{"formula": "amorphous Si₀.₅₁B₀.₂₂Ti₀.₁₄Mg₀.₁₃O₁.₇₆", "xc": "r2SCAN with HSE06's shift", "remark": "a learned potential made the glass", "calculated Tauc gap [eV]": 4.66, "refractive index at 633 nm": 1.603}
{"formula": "amorphous In41Si24Ga22Sn13 oxide", "xc": "r2SCAN with HSE06's shift", "remark": "a learned potential made the glass", "refractive index at 633 nm": 1.880}
{"formula": "amorphous S₀.₅₁Se₀.₄Sb₀.₀₉", "xc": "r²SCAN", "remark": "a learned potential made the glass", "static dielectric constant": 8.32}
{"formula": "amorphous Sb₀.₄₁Te₀.₃₂As₀.₂₇", "xc": "r2SCAN+rVV10", "remark": "a learned potential made the glass", "density [g/cm³]": 5.820, "Young's modulus [GPa]": 26.3, "mean coordination": 2.81, "mean bond length [Å]": 2.781, "formation energy [eV/atom]": 0.0733}
{"formula": "amorphous Se₀.₅Te₀.₂₇Ge₀.₂₃", "xc": "r2SCAN+rVV10", "remark": "a learned potential made the glass", "density [g/cm³]": 4.634, "Young's modulus [GPa]": 16.7, "mean coordination": 2.48, "mean bond length [Å]": 2.475, "formation energy [eV/atom]": -0.0968}
{"formula": "amorphous Pb43La29Te28 oxide", "xc": "r²SCAN", "remark": "a learned potential made the glass", "static dielectric constant": 16.9}
{"formula": "amorphous In₀.₅Hf₀.₂₆Zr₀.₂₄O₁.₇₅", "xc": "r2SCAN+rVV10", "remark": "a learned potential made the glass", "density [g/cm³]": 7.208, "Young's modulus [GPa]": 119, "mean coordination of the cations": 6.00, "mean bond length [Å]": 2.136, "formation energy [eV/atom]": -2.80}
{"formula": "amorphous Hf₀.₅₈La₀.₂₃Ta₀.₁₉O₁.₉₈", "xc": "r²SCAN", "remark": "a learned potential made the glass", "static dielectric constant": 20.6}
{"formula": "amorphous La₀.₃₅Zr₀.₃Si₀.₂Hf₀.₁₅O₁.₈₂", "xc": "r²SCAN", "remark": "a learned potential made the glass", "static dielectric constant": 19.7}
{"formula": "amorphous Zr₀.₅₈Ti₀.₃Si₀.₁₂Ox", "xc": "r²SCAN", "remark": "a learned potential made the glass", "static dielectric constant": 21.6}
{"formula": "amorphous Al₀.₅Ta₀.₅O₂", "xc": "r2SCAN with HSE06's shift", "remark": "a learned potential made the glass", "calculated Tauc gap [eV]": 4.93, "refractive index at 633 nm": 1.904}
{"formula": "amorphous Te₀.₄₄₈Ge₀.₃₁Ga₀.₁₃Se₀.₁₁₂", "xc": "HSE06", "remark": "a learned potential made the glass", "calculated gap without tail states [eV]": 1.50}
{"formula": "amorphous Zn₀.₄₈Ga₀.₃₈Sn₀.₁₄O₁.₃₃", "xc": "r²SCAN", "remark": "a learned potential made the glass", "static dielectric constant": 12.4}
{"formula": "amorphous silicon zirconium oxynitride (Zr/(Si+Zr) = 0.25, N/(N+O) = 0.07)", "xc": "r2SCAN with HSE06's shift", "remark": "a learned potential made the glass", "calculated Tauc gap [eV]": 4.96, "refractive index at 633 nm": 1.688}
{"formula": "amorphous Al₀.₆₂Hf₀.₂₄Sc₀.₁₄O₁.₆₂", "xc": "r²SCAN", "remark": "a learned potential made the glass", "static dielectric constant": 12.8}
{"formula": "amorphous Al₀.₉₄Ti₀.₀₆O₁.₅₃", "xc": "r2SCAN with HSE06's shift", "remark": "a learned potential made the glass", "calculated Tauc gap [eV]": 4.15, "refractive index at 633 nm": 1.725}
{"formula": "amorphous silicon-nitrogen-hydrogen (38 at.% Si, 36 at.% N and 26 at.% H, 2.553 g/cm3)", "xc": "r2SCAN with HSE06's shift", "remark": "a learned potential made the glass; this method failed a lab check: refractive index", "refractive index at 633 nm": 2.160}
{"formula": "amorphous Te₀.₄₁Ge₀.₂₉S₀.₂₃Se₀.₀₇", "xc": "r²SCAN", "remark": "a learned potential made the glass", "static dielectric constant": 16.0}
{"formula": "amorphous Ti₀.₃₈La₀.₃₅Hf₀.₂₇O₁.₈₂", "xc": "r²SCAN", "remark": "a learned potential made the glass", "static dielectric constant": 24.2}
{"formula": "amorphous Ta₀.₅₂Ga₀.₂₆Bi₀.₂₂O₂.₀₂", "xc": "r2SCAN with HSE06's shift", "remark": "a learned potential made the glass", "calculated Tauc gap [eV]": 4.27, "refractive index at 633 nm": 2.103}
{"formula": "amorphous Zr₀.₈₃W₀.₁₇O₂.₁₇", "xc": "r2SCAN+rVV10", "remark": "a learned potential made the glass", "density [g/cm³]": 5.730, "Young's modulus [GPa]": 118, "mean coordination of the cations": 6.31, "mean bond length [Å]": 2.091, "formation energy [eV/atom]": -3.36}
{"formula": "amorphous Ta₀.₆₈Zr₀.₁₇Hf₀.₁₅O₂.₃₄", "xc": "r²SCAN", "remark": "a learned potential made the glass", "static dielectric constant": 19.4}
{"formula": "amorphous Ge36Si29Se28S7", "xc": "r2SCAN with HSE06's shift", "remark": "a learned potential made the glass", "refractive index at 1550 nm": 3.340}
{"formula": "amorphous Ta₀.₇₈Ti₀.₁₃Zr₀.₀₉O₂.₃₉", "xc": "r2SCAN+rVV10", "remark": "a learned potential made the glass", "density [g/cm³]": 7.030, "Young's modulus [GPa]": 92.8, "mean coordination of the cations": 5.70, "mean bond length [Å]": 1.968, "formation energy [eV/atom]": -3.10}
{"formula": "amorphous Te₀.₅Ge₀.₃₈In₀.₁₂", "xc": "r2SCAN with HSE06's shift", "remark": "a learned potential made the glass; this method failed a lab check: Tauc gap, between like materials", "calculated Tauc gap [eV]": 0.507}
{"formula": "amorphous Ta₀.₅₅Si₀.₃₂La₀.₁₃O₂.₂₁", "xc": "r²SCAN", "remark": "a learned potential made the glass", "static dielectric constant": 13.5}
{"formula": "amorphous Si36S43Se21", "xc": "r2SCAN with HSE06's shift", "remark": "a learned potential made the glass", "refractive index at 1550 nm": 1.995}
{"formula": "amorphous Si-N (11 at.% N, balance Si, 2.416 g/cm3)", "xc": "r2SCAN with HSE06's shift", "remark": "a learned potential made the glass; this method failed a lab check: refractive index", "refractive index at 633 nm": 4.140}
{"formula": "amorphous Hf54Si31La15 oxide", "xc": "r²SCAN", "remark": "a learned potential made the glass", "static dielectric constant": 14.7}
{"formula": "amorphous silicon lanthanum oxynitride (La/(Si+La) = 0.35, N/(N+O) = 0.55)", "xc": "r²SCAN", "remark": "a learned potential made the glass", "static dielectric constant": 15.0}
{"formula": "amorphous Si oxynitride with 15% N", "xc": "r2SCAN with HSE06's shift", "remark": "a learned potential made the glass", "calculated Tauc gap [eV]": 6.74, "refractive index at 633 nm": 1.566}
{"formula": "amorphous Se₀.₅₁Ge₀.₃₂As₀.₁₇", "xc": "r2SCAN with HSE06's shift", "remark": "a learned potential made the glass", "refractive index at 1550 nm": 3.042}